Simulation summary

At the HSE06 ΔSCF on r²SCAN+rVV10 geometries level, an N atom (in C4H11NSi; bonded to 2 C and Si; accepting an H bond from O) of the adsorbed product of the step O-SiH2(NEt2)* + H → O-SiH(NEt2)* + H2 (earlier: SiH2(NEt2)2 binds at O-H and loses NEt2 as HNEt2) on α-cristobalite SiO₂(101) slab with single (Q3) silanols at a coverage of 4.9 nm⁻² (surface coverage 0.61 nm⁻²) (remark: not checked against measurements; the product may have lower forms) shows a core-level N 1s binding-energy shift (relative to N bonded to 2 C and Si in gaseous SiH2(NEt2)2) of 0.84 eV.